Simulation summary

Within transition-state theory on rev-vdW-DF2//r²SCAN+rVV10, the reaction [C4H12NSi]H* + MoCl5 → [C4H12NSi]MoCl4* + HCl at a full inhibitor layer of bis(dimethylamino)dimethylsilane (bound by SiMe2(NMe2)2 + 2 H* → SiC4H13N* + C2H7N; 2.0 per nm²) on a-WO<sub>3</sub> with 4.1 OH/nm² (W native oxide model) (1.46 nm² supercell, gas pressure 10 Pa) (remark: not checked against measurements; a product has no bond to the surface, and might desorb; one patch of a glass that a learned potential made; other bonds change too; the reference layer relaxed to a lower form; with estimated vibrations) is found to have a common logarithm of the net per-site reaction rate in s⁻¹ at 250 °C, competition from other reactions ignored of 2.7, a common logarithm of the net per-site reaction rate in s⁻¹ at 400 °C, competition from other reactions ignored of 2.1 and a common logarithm of the net per-site reaction rate in s⁻¹ at 550 °C, competition from other reactions ignored of 1.7.
Within r²SCAN+rVV10, wurtzite Al<sub>0.67</sub>Sc<sub>0.33</sub>N alloyed with Zn and Hf at 4.17% and 4.17% of the cation sites, respectively (fully relaxed, single Al<sub>28</sub>Sc<sub>16</sub>Hf<sub>2</sub>Zn<sub>2</sub>N<sub>48</sub> SQS) (remark: not checked against measurements) is found to have a lattice constant a of 3.292 Å and a c-axis lattice parameter of 5.002 Å.
the aqueous conversion of [Co(C6H4O2)(OH)(H2O)]⁻ (distorted tetrahedral, quartet, ligand bound by 2 phenolic O) to [Co(C6H4O2)(OH)(H2O)2]⁻ (trigonal bipyramidal, quartet, ligand bound by 2 phenolic O) (balanced by liquid water; ligand, in any protonation state: catecholate) was studied in LC-ωPBE-D3(BJ)/SMD//B3LYP-D4 with no outer waters (remark: not checked against measurements), where its ΔG°(25 °C) equals 29.0 kJ/mol.
Within PBE0-D3(BJ)/SMD//B3LYP-D4, NH<sub>4</sub>⁺-assisted Ge–Si cleavage by aqueous HF<sub>2</sub>⁻ in the GeH<sub>2</sub>(SiH<sub>3</sub>)-SiH<sub>3</sub> model of SiGe (direct reaction with 1 M pre-associated etchant without forming an adduct, 3 extra explicit solvent waters) (remark: this method missed its lab check; ωB97M-V's barriers for Ge and SiGe are far above those from measured etch rates) is found to have a maximum Gibbs energy rise from the reactants or any minimum to a later transition state at 25 °C of 165.9 kJ/mol and a lg(k/s⁻¹) per bond from Eyring theory at 25 °C and c(preassociated etchant) = 1 mol/L of -16.3.
The reaction Si-CH3 + H2S → Si-SH + CH4 of one molecule with one Si-CH3 bond in hydrogenated amorphous silicon carbonitride (SiCN:H) with 39% H (modelled as Si36N22C28H54) (at one 1.87 Å bond picked as typical, with the attacked Si bonded to 1 H and 3 C, and the leaving C to 3 H and 1 Si at angles of 105°, 113° and 114° to the bond, in the product) was studied in r²SCAN+rVV10 (remark: the glass is a bond-switching model), where its internuclear distance r between the attacked silicon and the sulfur of the attacking molecule equals 2.16 Å.
Within RPBE//rev-vdW-DF2, the reaction 23 Mo(s) + Mo(CH2CHCHCH2)3(g) → 12 Mo2C(s) + 9 H2(g) (remark: this method missed its lab check, putting depositions too far uphill) is found to have a ΔE<sub>rxn</sub> (electronic) of -5.24 eV, a Gibbs reaction energy at 200 °C, all gases at 1 bar each of -11.89 eV, a Gibbs reaction energy at 300 °C, all gases at 1 bar each of -12.82 eV and a Gibbs reaction energy at 400 °C, all gases at 1 bar each of -13.80 eV.
Within HSE06+rVV10 on r²SCAN+rVV10 geometries, single Ir atom on unsupported graphene with a six-carbon hole (one ring) functionalized with F, one per rim atom on all 6 rim atoms (remark: the same calculation in r2SCAN+rVV10 missed its lab check; a lower state that displaces an atom of the sheet isn't counted) is found to have a −ΔE<sub>ads</sub> at the most stable site, relative to the free atom of 1.82 eV and a ΔE at the most stable site, relative to an adatom on the defect-free sheet of -0.64 eV.
A Cl atom (bonded to Hf, and to 2 Co of the surface; one of 2 alike) of intact adsorbed HfCl4 on adsorbate-free Co (0001) facet (surface coverage 1.19 nm⁻²) was studied in r²SCAN ΔSCF on r²SCAN+rVV10 geometries (remark: not checked against measurements), where its chemical shift of the chlorine 2p3/2 binding energy relative to chlorine bonded to hafnium in HfCl<sub>4</sub> vapour, corrected by adding the work function of the adsorbate-free surface equals -2.18 eV, its initial-state term of ΔE<sub>B</sub>(Cl 2p3/2) relative to Cl attached to Hf in HfCl<sub>4</sub> gas, after adding the work function Φ of the adsorbate-free surface equals 0.55 eV and its core-hole screening part of the Cl 2p3/2 CLS relative to Cl bonded to Hf in an isolated HfCl<sub>4</sub> molecule, with the pre-adsorption surface work function added to the binding energy equals -2.73 eV.
H<sub>2</sub>O* → OH* + H* on Ru(10-11) was studied in harmonic transition-state theory on rev-vdW-DF2 (remark: this method missed its lab check on barriers), where its log₁₀ of the forward rate constant k<sub>f</sub> (s⁻¹) at 200 °C equals 7.2, its log₁₀ of the forward rate constant k<sub>f</sub> (s⁻¹) at 300 °C equals 8.0, its log₁₀ of the forward rate constant k<sub>f</sub> (s⁻¹) at 400 °C equals 8.6, its log10 of the site-normalized backward rate constant in s⁻¹ at unit coverages, 300 °C equals 1.2 and its log₁₀ of the surface reaction probability per collision from the gas phase at 300 °C equals -1.6.
Within r²SCAN+rVV10, wurtzite GaN with Zn on 8.33% of the cation sites and Nb on 4.17% of the cation sites (stress-free, one quasi-random Ga42Zn4Nb2N48 cell) (remark: not checked against measurements) is found to have a v<sub>L</sub> along c at constant D of 7.84 km s⁻¹.
An F atom (bonded to Ti of the surface) of adsorbed atomic F on (111) face of TiN with a full O adlayer, one-third H-capped, occupying the positions of the missing next N layer (surface coverage 1.08 nm⁻²) was studied in r²SCAN ΔSCF on r²SCAN+rVV10 geometries (remark: not checked against measurements; an idealized termination; a bond of the surface opens), where its initial-state term of ΔE<sub>B</sub>(F 1s) relative to F attached to H in HF gas, after adding the work function Φ of the adsorbate-free surface equals -0.55 eV.
a shorted capacitor of polar (Pca21) Hf0.5Zr0.5O2 (001) between Ti-ended TiN(111) electrodes (8 cation planes thick, ordered alloy, at -2% biaxial strain, rock-salt TiN strained to fit the film, abrupt single-domain model, polarization counted from cubic fluorite) was studied in spin-polarized r²SCAN+rVV10 on geometries relaxed without spin (remark: the same calculation in r2SCAN+rVV10 missed its lab check; includes any change in the interface's bonding), where its change in electron Schottky barrier height on polarization reversal (P away from minus toward the electrode) equals 0.40 eV.
Within r²SCAN + SOC + Boltzmann transport with a constant mean free path, Ni<sub>2</sub>ZrSi<sub>2</sub> (#139) (geometry optimized at the r²SCAN level) (remark: the same calculation in r2SCAN missed its lab check) is found to have a 1/(e·abs(mean R<sub>H</sub>)) at 295 K of 8.66 ×10²² cm⁻³ and a μ<sub>H</sub>(295 K) per nm of mean free path of 0.743 cm²/Vs.
Ge on Hf's site in HfZrO4 (Pc) (polar orthorhombic phase, Hf and Zr in alternate (001) planes, charge -2, atom: Ge with 5 O at 1.96 to 2.54 Å, part of the defect) was studied in HSE06 ΔSCF on r²SCAN geometries (remark: such values missed their lab check), where its Ge 2p core-level binding energy shift relative to substitutional Ge on the Hf site in charge state 0 equals -2.09 eV.
the gas-phase dissociative ionization e⁻ + ZrO(OH)2 → Zr(OH)2 + O⁺ + 2 e⁻ was studied in PBE0-D3(BJ)//ωB97X-D3(BJ) (remark: not checked against measurements; a ground state's spin is unsure), where its thermochemical onset at 0 K equals 21.14 eV.
gaseous MoOCl2(OH2) (name: aquadichlorooxomolybdenum) was studied in ωB97M-V//ωB97X-D3(BJ) (remark: not checked against measurements), where its adiabatic ionization energy equals 8.09 eV.